First-principles data

LAK on r2SCAN geometries gives an O atom (neighbours Ga at 1.98 Å (which has 4 O), In at 2.13 Å (5 O), Zn at 2.16 Å (5 O), In at 2.20 Å (5 O); 2.27 Å from the defect) at an O vacancy (charge +2; the missing O was bonded to 1 In, 2 Ga and 1 Zn; nearest metals Ga at 2.3 Å, In at 2.4 Å, Ga at 2.5 Å, Ga at 2.8 Å and Zn at 2.9 Å) in glassy InGaZnO4 (remark: such values missed their lab check; a learned potential made the glass) a ¹⁷O quadrupolar coupling constant C_Q of 3.20 MHz and an EFG asymmetry parameter η of 0.04.